First-principles data

Formula; Case; Theory; Remark; Average H–C ICOHP of added H bonded to 1 C [eV]; Mean ICOBI per H–C bond, added H with 1 C neighbors
HCl/4H-SiC(11-20) at 7.5 HCl nm⁻², from the clean surface; 1.07 nm² cell; r²SCAN+rVV10; from a provisional projection; -8.05; 0.86